DFT results

tetragonal GeO₂, complex of As substituting for Ge and a missing O atom, charge 0, spin 1/2, about Cs symmetry, nucleus: O with 2 Ge at 1.82 to 1.86 Å and 1 As at 1.99 Å, 4.59 Å from the atom with the most spin / PBEsol on HSE06 geometries (remark: this charge is never the stable one) / isotropic hyperfine interaction with the oxygen-17 nucleus: -28.8 MHz / A_dip(¹⁷O) (A∥ = A_iso + 2A_dip): -6.91 MHz / ¹⁷O quadrupole coupling constant: 7.09 MHz / Voronoi spin population of the atom: 0.043 electrons
InAlP2 in P-4m2, K on In's site / r2SCAN meta-GGA (remark: this charge state isn't settled) / r_min(K–P), charge state q = +2: 2.93 Å / distance of the K atom from the lattice site, charge +2: 0.87 Å / r_min(K–P), charge state q = 0: 2.84 Å / distance of the K atom from the lattice site, charge 0: 0.58 Å
reaction Al(CH3CH(CH2)CH3)3* → Al(CH3CH(CH2)CH3)2* + CH3CH(CH2)CH3* on Al-terminated RuAl(100) precovered with 1.9 CH3CH(CH2)CH3 per nm², A = 1.61 nm² / harmonic transition-state theory on optB88-vdW//rev-vdW-DF2 (remark: the same calculation in rev-vdW-DF2 missed its lab check on clean surfaces' barriers; any barrier to entering the layer is left out; may be too fast, as any rise to the separated fragments isn't counted) / log₁₀ of the reaction probability per gas-surface collision at 300 °C, without blocking by the layer: 0.0
clean platinum (111) surface, ordered monolayer of C6H6O (R-OH → RO* + ½ H2, R = phenyl), surface density 3.75 molecules per nm², 1 in each cell / rev-vdW-DF2 (remark: this kind of calculation missed its lab check; such tilts were far too large) / chain tilt θt away from the perpendicular to the surface: 62 °
amorphous In-Zn oxide (In:Zn = 1:5), O atom (bonded to 4 Zn; 2.93 Å from the defect) at an O vacancy holding two H (charge +2; as one H on metal and a hydroxyl; the missing O was bonded to 4 Zn; nearest metals Zn at 1.7 Å, Zn at 2.0 Å, Zn at 2.2 Å, Zn at 2.6 Å and In at 3.1 Å) / r2SCAN meta-GGA (remark: not checked against measurements; a learned potential made the glass; includes a lasting rearrangement of the glass; without the cell's charged background, about 0.2 eV higher per unit of positive charge; with the core hole its sign may differ) / initial-state O 1s core-level shift (CLS) from the mean O binding energy in the defect-free film: -0.09 eV / initial-state chemical shift of the O 1s XPS binding energy from the same atom's defect-free value: -0.16 eV
non-crystalline Ga-Zn oxide of metal composition Ga:Zn = 1:1, O atom (bonded to 3 Ga; to 2 Ga without the defect; 2.78 Å from the defect) at an O vacancy holding one H (charge -1; as H on metal; the missing O was bonded to 2 Ga and 1 Zn; nearest metals Zn at 1.7 Å, Ga at 1.7 Å, Ga at 2.1 Å, Zn at 3.4 Å and Ga at 3.5 Å) / r2SCAN meta-GGA (remark: such values missed their lab check; a learned potential made the glass; metals trap two of the electrons) / NQCC C_Q for ¹⁷O: 5.71 MHz / EFG tensor asymmetry: 0.37
tetragonal CuAl₂ in I4/mcm, tetragonal, randomly placed Mo atoms on Al sites, 9% of Al sites, equivalent to 6.2 per 100 total lattice sites, no thermal vibrations, isotropic average / LDA + Kubo-Greenwood on PBEsol geometries / electrical resistivity in the T → 0 limit: 89.2 μΩ cm / residual electrical resistivity normalized by defect concentration: 14 μΩ cm per % of sites
HfF4(100), reaction Hf(tfac)* + F* + Htfac(g) → Hf(tfac)2* + HF(g) (tfac = trifluoroacetylacetonate) at a top Hf atom (originally bonded to 6 F), 1.52 nm² cell / RPBE//r2SCAN+rVV10 (remark: not checked against measurements; a state may be metastable) / ligand-uptake reaction energy: 1.09 eV